Calculated properties

crystal, space group, case, functional, remark, isotropic ¹¹⁹Sn hyperfine coupling a [MHz], axial ¹¹⁹Sn hyperfine coupling b (A∥ = a + 2b) [MHz]
rutile tin(IV) oxide, P42/mnm, "Rh-for-Sn substitution (Rh_Sn), charge +1, spin 1, about D2h symmetry, nucleus: Sn with 6 O at 2.05 to 2.13 Å, 3.73 Å from the atom with the most spin, mean of 4 alike", r2SCAN on HSE06 geometries, the isotropic part lacks core polarization, 19.6, 0.48